DFT results

r2SCAN run on trigonal ZrPdCuAl (#164) finished: average Bader charge of Zr = 1.68 e, average Bader charge of Pd = -1.76 e, average Bader charge of Cu = -1.28 e, average Bader charge of Al = 1.37 e
r2SCAN run on monoclinic LiAg3Te2 (#12) finished: average Bader charge of Li = 0.90 e, average Bader charge of Ag = 0.12 e, average Bader charge of Te = -0.63 e
r2SCAN run on orthorhombic Y4InGe3 (#25) finished: average Bader charge of Y = 1.54 e, average Bader charge of In = -1.35 e, average Bader charge of Ge = -1.61 e
r2SCAN run on monoclinic NiPtCu2 (#12) finished: average Bader charge of Ni = 0.16 e, average Bader charge of Pt = -0.57 e, average Bader charge of Cu = 0.20 e
r2SCAN run on orthorhombic Y2ZnS4 (#62) finished: average Bader charge of Y = 2.07 e, average Bader charge of Zn = 0.95 e, average Bader charge of S = -1.28 e
r2SCAN run on trigonal Sr3P6O6N8 (#147) finished: average Bader charge of Sr = 1.70 e, average Bader charge of P = 3.70 e, average Bader charge of O = -1.58 e, average Bader charge of N = -2.23 e
r2SCAN+rVV10 run on monoclinic Ba4WN4I2 (#4) finished: average Bader charge of Ba = 1.44 e, average Bader charge of W = 2.25 e, average Bader charge of N = -1.62 e, average Bader charge of I = -0.78 e
r2SCAN run on Zr3Mn2Al (P4/mmm) finished: average Bader charge of Zr = 0.75 e, average Bader charge of Mn = -0.69 e, average Bader charge of Al = -0.87 e
r2SCAN run on rhombohedral NaCu3Te2 (#166) finished: average Bader charge of Na = 0.84 e, average Bader charge of Cu = 0.18 e, average Bader charge of Te = -0.70 e
r2SCAN run on hexagonal YNi3Ga2 (#189) finished: average Bader charge of Y = 1.75 e, average Bader charge of Ni = -0.55 e, average Bader charge of Ga = -0.04 e
r2SCAN+U run on trigonal BaBiPuO6 (#163) finished: average Bader charge of Ba = 1.70 e, average Bader charge of Bi = 2.00 e, average Bader charge of Pu = 2.72 e, average Bader charge of O = -1.07 e
r2SCAN run on tetragonal SrCuGaGe2 (#119) finished: average Bader charge of Sr = 1.38 e, average Bader charge of Cu = -0.14 e, average Bader charge of Ga = 0.12 e, average Bader charge of Ge = -0.68 e